First-principles data

Pt3CuAl2 (P3m1), +3.6% biaxial strain in the (0001) plane, other dimensions held / PET-MAD-S 1.6 (machine-learned potential) (remark: without LO-TO splitting) / top zone-centre optical mode 366 1/cm